| Formula | Case | Method | Remark | Result |
|---|---|---|---|---|
| dimerized Si(100)-(2×1) with one terminal Si-I bond per dimer atom | etch step (*Si)2(*SiI)SiI + HF(g) → (*Si)2SiIF + *SiHI (HF breaking the Si-Si dimer bond), A_cell = 1.18 nm² | rev-vdW-DF2//r2SCAN+rVV10 | not checked against measurements; includes the strain of a crowded layer | adsorption energy before reaction (negative if bound) -0.21 eV; reaction energy (from the separated reactants to the product) 0.22 eV |
| α-cristobalite SiO2(101) surface with 4.9 single silanols/nm² | etch step (*O)3Si(SH) + H2O(g) → (*O)2Si(OH)(SH) + *OH (H2O breaking the Si-O back bond), A_cell = 1.63 nm² | RPBE//r2SCAN+rVV10 | not checked against measurements | adsorption energy before reaction (negative if bound) -0.41 eV |
| Ge(111), with one H on each top Ge atom | etch step (*Ge)GeH3 + HCl(g) → *GeH + GeH3Cl(g) (HCl breaking the last Ge-Ge back bond), 1.25 nm² cell | HSE06-D3(BJ)//r2SCAN+rVV10 with a ωB97M-V cluster correction | not checked against measurements | adsorption energy before reaction (negative if bound) -0.14 eV; reaction energy (from the separated reactants to the separated products) -0.02 eV; reaction energy (from the separated reactants to the adsorbed products, before desorption) -0.29 eV; desorption energy of the gaseous product 0.27 eV |
| GaAs(110) clean surface | reaction AsH3(g) → AsH2* + H* (dissociative adsorption; AsH2 goes to the Ga atom and H to the As atom) at two top atoms that face each other across a trough (bare Ga and bare As), in-plane supercell area 1.35 nm² | ωB97M-V//r2SCAN+rVV10 | not checked against measurements | adsorption energy before reaction (negative if bound) -0.67 eV; reaction energy (from the separated reactants to the product) -0.42 eV |
| β-Si3N4(0001) with 6.0 NH2 and 6.0 NH per nm² | reaction N-H* + V(NMe2)4 → N-V(NMe2)3* + HNMe2 (first ligand exchange), 1.50 nm² cell | RPBE//r2SCAN+rVV10 | not checked against measurements | adsorption energy before reaction (negative if bound) 0.49 eV; reaction energy (from the separated reactants to the separated products) 0.87 eV; reaction energy (from the separated reactants to the separated products, at the best site found) 0.72 eV; reaction energy (from the separated reactants to the adsorbed products, before desorption) 2.87 eV |
| adsorbate-free InP(111)A in its (2×2) phase | reaction SiH4(g) → SiH3* + H* (dissociative adsorption; SiH3 goes to the P atom and H to the In atom) at two bonded surface atoms (bare In and bare P), in-plane supercell area 1.80 nm² | ωB97M-V//r2SCAN+rVV10 | not checked against measurements | adsorption energy before reaction (negative if bound) -0.28 eV; reaction energy (from the separated reactants to the product) -0.11 eV; reaction energy (from the separated reactants to the product, at the best site found) -0.44 eV |
| otherwise H-covered cubic SiC(001)-2×1 (3C polytype) | reaction SiF4(g) → SiF3* + F* (dissociative adsorption) at the two atoms of one dimer (bare Si and bare Si), in-plane supercell area 1.52 nm² | RPBE//r2SCAN+rVV10 | not checked against measurements | adsorption energy before reaction (negative if bound) 0.16 eV; reaction energy (from the separated reactants to the product) -1.94 eV |
| W(110), with half a layer of O in threefold hollows (2×1) | reaction N2H4 → NHNH2* + H* (dissociative adsorption), 1.13 nm² cell | RPBE//r2SCAN+rVV10 | not checked against measurements | adsorption energy before reaction (negative if bound) -0.54 eV; reaction energy (from the separated reactants to the product) -0.34 eV; reaction energy (from the separated reactants to the product, at the best site found) -1.54 eV |